r²SCAN+U run on AlCr3FeMgO8 (P1, no. 1) finished: ΔHf = -2.57 eV/atom